{"formula": "amorphous oxide with a metal composition of In:Ga:Zn = 5:1:6", "case": "In atom (bonded to 6 O; 3.42 Å from the defect) at interstitial H (charge -1; as H on metal; nearest metals Zn at 1.7 Å, Zn at 1.8 Å, In at 2.6 Å, In at 2.9 Å and Ga at 3.0 Å)", "xc": "HSE06 on r2SCAN geometries", "remark": "such values missed their lab check, which had only other elements; a learned potential made the glass; usually not the lowest form at this charge", "¹¹⁵In NQCC (C_Q) [MHz]": 306}
{"formula": "amorphous InGaZnO₄ quenched at 3 K/ps", "case": "In atom (bonded to 6 O at 2.04 to 2.40 Å), defect-free, melt-quenched sample 1", "xc": "r2SCAN with semicore states", "remark": "such values missed their lab check, which had only other elements; a learned potential made the glass; the sign means little, as η is near 1", "¹¹⁵In NQCC (C_Q) [MHz]": -230}
{"formula": "a-In-Zn-O (cation ratio In:Zn = 1:1)", "case": "In atom (bonded to 5 O; 2.26 Å from the defect) at an O vacancy (charge +2; the missing O was bonded to 4 In; nearest metals In at 2.1 Å, In at 2.3 Å, In at 2.6 Å, In at 2.7 Å and Zn at 3.0 Å)", "xc": "r²SCAN", "remark": "such values missed their lab check, which had only other elements; a learned potential made the glass; includes a lasting rearrangement of the glass", "¹¹⁵In NQCC (C_Q) [MHz]": 145, "EFG asymmetry parameter η": 0.72}
{"formula": "In₂O₃ in the amorphous state", "case": "In atom (bonded to 5 O at 2.07 to 2.34 Å), defect-free, melt-quenched sample 1", "xc": "HSE06 on r2SCAN geometries", "remark": "such values missed their lab check, which had only other elements; a learned potential made the glass", "¹¹⁵In NQCC (C_Q) [MHz]": -158}
{"formula": "amorphous oxide with a metal composition of In:Ga:Zn = 2:2:1", "case": "In atom (bonded to 6 O at 2.09 to 2.27 Å), defect-free, melt-quenched sample 5", "xc": "LAK on r2SCAN geometries", "remark": "such values missed their lab check, which had only other elements; a learned potential made the glass", "¹¹⁵In NQCC (C_Q) [MHz]": 154}
{"formula": "a-In-Ga-O (cation ratio In:Ga = 3:1)", "case": "In atom (bonded to 5 O; to 6 O without the defect; 3.59 Å from the defect) at an O vacancy holding one H (charge -1; as H on metal; the missing O was bonded to 4 In; nearest metals Ga at 1.6 Å, In at 2.2 Å, In at 2.3 Å, In at 2.6 Å and In at 3.7 Å)", "xc": "HSE06 on r2SCAN geometries", "remark": "such values missed their lab check, which had only other elements; a learned potential made the glass; it may ionize in a larger cell; metals trap two of the electrons, and in HSE06 such forms are almost never as stable as charge +1", "¹¹⁵In NQCC (C_Q) [MHz]": 351}
{"formula": "amorphous In-Ga-Zn oxide (In:Ga:Zn = 5:1:3)", "case": "In atom (bonded to 6 O; 3.95 Å from the defect) at an O vacancy holding two H (charge 0; as two H on metals; the missing O was bonded to 2 In and 1 Zn; nearest metals In at 2.1 Å, In at 2.1 Å, Zn at 2.2 Å, In at 3.2 Å and Zn at 3.2 Å)", "xc": "r²SCAN", "remark": "such values missed their lab check, which had only other elements; a learned potential made the glass", "¹¹⁵In NQCC (C_Q) [MHz]": 149, "EFG asymmetry parameter η": 0.66}
{"formula": "amorphous In-Ga oxide (In:Ga = 2:1)", "case": "In atom (bonded to 6 O; 2.86 Å from the defect) at interstitial H (charge +1; as a hydroxyl; nearest metals Ga at 2.5 Å, Ga at 2.6 Å, Ga at 2.6 Å, In at 2.8 Å and In at 2.9 Å)", "xc": "LAK on r2SCAN geometries", "remark": "such values missed their lab check, which had only other elements; a learned potential made the glass", "¹¹⁵In NQCC (C_Q) [MHz]": 207}
{"formula": "amorphous In-Ga-Zn oxide (In:Ga:Zn = 2:1:1)", "case": "In atom (bonded to 6 O; to 7 O without the defect; 3.62 Å from the defect) at an O vacancy (charge +2; the missing O was bonded to 3 In and 1 Zn; nearest metals In at 2.2 Å, In at 2.2 Å, In at 2.4 Å, Zn at 2.9 Å and In at 3.6 Å)", "xc": "LAK on r2SCAN geometries", "remark": "such values missed their lab check, which had only other elements; a learned potential made the glass; includes a lasting rearrangement of the glass; the sign means little, as η is near 1", "¹¹⁵In NQCC (C_Q) [MHz]": 177}
{"formula": "amorphous oxide with a metal composition of In:Ga:Zn = 4:1:1", "case": "In atom (bonded to 5 O at 2.06 to 2.22 Å), defect-free, melt-quenched sample 3", "xc": "LAK on r2SCAN geometries", "remark": "such values missed their lab check, which had only other elements; a learned potential made the glass", "¹¹⁵In NQCC (C_Q) [MHz]": -156}
{"formula": "a-In-Ga-O (cation ratio In:Ga = 1:1)", "case": "In atom (bonded to 5 O; 2.86 Å from the defect) at interstitial H (charge +1; as a hydroxyl; nearest metals Ga at 2.4 Å, In at 2.7 Å, Ga at 2.8 Å, In at 2.9 Å and In at 3.1 Å)", "xc": "LAK on r2SCAN geometries", "remark": "such values missed their lab check, which had only other elements; a learned potential made the glass; includes a lasting rearrangement of the glass", "¹¹⁵In NQCC (C_Q) [MHz]": 306}
{"formula": "amorphous In-Ga-Zn oxide (In:Ga:Zn = 3:1:2)", "case": "In atom (bonded to 5 O at 2.08 to 2.31 Å), defect-free, quenched sample 6", "xc": "LAK on r2SCAN geometries", "remark": "such values missed their lab check, which had only other elements; a learned potential made the glass", "¹¹⁵In NQCC (C_Q) [MHz]": 215}